Within LAK on r²SCAN geometries, an O atom (bonded to 1 In, 1 Ga and 1 Zn; to 1 In, 1 Ga and 2 Zn without the defect; 2.31 Å from the defect) at interstitial H (charge -1; as a hydroxyl; nearest metals In at 2.5 Å, In at 2.5 Å, In at 2.6 Å, Zn at 2.9 Å and Ga at 3.1 Å) in glassy InGaZnO₄ (remark: such values missed their lab check; a learned potential made the glass; metals trap two of the electrons, and in HSE06 such forms are almost never as stable as charge +1; includes a lasting rearrangement of the glass) is found to have a ¹⁷O quadrupole coupling C_Q (eQV_zz/h) of 4.26 MHz.